MACE-MPA-0 (machine-learned potential) gives CuNi2Co in P3m1 an arithmetic mean of the Voigt and Reuss shear moduli of 75.30 GPa, a modulus of elasticity (Hill average) of 198.0 GPa, an elastic stiffness constant C11 of 307.1 GPa, an elastic stiffness constant C12 of 151.5 GPa, an elastic stiffness constant C13 of 91.62 GPa and an elastic stiffness constant C33 of 319.6 GPa.
MACE-MPA-0 (machine-learned potential) gives Ti2LaKO6 in Fm-3m (keeping the KLaHf2O6 lattice) an arithmetic mean of the Voigt and Reuss shear moduli of 63.47 GPa, a modulus of elasticity (Hill average) of 153.5 GPa, an elastic stiffness constant C11 of 148.2 GPa, an elastic stiffness constant C12 of 57.84 GPa, an elastic stiffness constant C44 of 79.69 GPa and a Poisson's ratio νH in the Hill approximation of 0.209.